First-principles data

We ran r2SCAN+rVV10 on actinium magnesium neptunium sulfide (Ac2MgNpS6) in No. 14 and found that its ⟨V_Bader⟩(Mg) is 5.7 Å^3, its ⟨V_Bader⟩(Ac) is 24.4 Å^3, its ⟨V_Bader⟩(Np) is 18.4 Å^3 and its ⟨V_Bader⟩(S) is 29.3 Å^3.
We ran r2SCAN on intermetallic La2Co2Sn in No. 15 and found that its La 5d PDOS per atom integrated over occupied states is 2.3, its band center ε_5d − EF of occupied La states is -1.93 eV, its La 4f PDOS per atom integrated over occupied states is 0.2, its band center ε_4f − EF of occupied La states is -1.30 eV, its Co 3d PDOS per atom integrated over occupied states is 7.8 and its band center ε_3d − EF of occupied Co states is -2.02 eV.
We ran r2SCAN on intermetallic MgHf3Ni8 in No. 160 and found that its density of states at the Fermi energy including spin-orbit interaction is 0.54 per eV per atom and its binding energy per atom relative to free atoms (SOC included) is 5.12 eV atom⁻¹.
We ran r2SCAN on intermetallic LaScCu2 in No. 166 and found that its mean atomic volume is 21.8 Å³/atom.